With r2SCAN, we obtain for NbNiGe (space group P4/nmm, tetragonal) (on the lattice of ZrNiGe) a phonon-limited basal-plane resistivity at 300 K of 66.68 μΩ-cm, a phonon-limited electrical resistivity ρ$_c$ at 300 K of 76.14 μΩ-cm, a λ$_e$-ph of 0.633 and an electronic MFP λ$_e$ (T = 300 K) of 2.185 nm. Calculations on La$_2$CuSi (space group Amm2, orthorhombic) with N12 yield a volume of 24.3 Å3/atom.